Computed values

At the PET-OMAD-S+D3(BJ) (machine-learned potential) level, Cd2SSe (space group #122) shows a volume of 25.6 Å³ per atom. At the SevenNet-l3i5 (machine-learned potential) level, Ir2Ni10Cu3Au (space group #47) shows a volume of 11.9 Å³ per atom. At the GFN1-xTB (tight binding) level, GaAl3SbPAs2 (space group #38) shows a volume of 23.0 Å³ per atom. According to DFT-HSE06, TaWMo2Ru2Pt2 (space group Cmmm) has a volume of 14.9 Å³ per atom.